Simulation summary

With HSE06@PBE, we obtain for Mo3SSe3Te2 (space group Cm) a calculated lowest direct bandgap of 1.674 eV.

With PBE, we obtain for substitutional sodium on the lithium site (Na(Li)) (site 1 of 2) in beta-Li3PO4 (1 in 12) a substitution energy E_sub of 0.73 eV.

With HSEsol, we obtain for WSn2 (space group P6222) a calculated band gap E_g of 0.44 eV.

Calculations on a neutral antimony-on-bismuth antisite (Sb(Bi)) (site 1 of 3) in a sheet of Bi3SbTe6 (20-atom cell) with PBEsol+D3 yield an electron affinity of 4.61 eV.

With r2SCAN+rVV10, we obtain for the (010) In2GaSb3 surface (space group Imm2) (6.8 Å film) a valence band maximum below the vacuum level of 4.70 eV.

With PBE0, we obtain for a neutral interstitial helium atom (He(i)) in MgO (space group Fm-3m) (32-atom cell) a calculated max. energy gap near E_F of 7.611 eV and a calculated occupied-unoccupied gap of 7.611 eV. Measurements on undoped MgO (Fm-3m) find a band gap of 7.8 eV (direct).

With PBE0@PBE, we obtain for a neutral selenium-on-sulfur antisite (Se(S)) (next to 3 In) in InGa3Se2S2 (space group P3m1) (32-atom cell) a calculated max. energy gap near E_F of 2.311 eV and a calculated occupied-unoccupied gap of 2.311 eV.

Calculations on a neutral lead-on-silicon antisite (Pb(Si)) in SnPb2SiGe4 (space group Amm2) (32-atom cell) with r2SCAN yield an average DOS within approximately ±0.4 eV of the Fermi level of 0.118 states/eV per atom.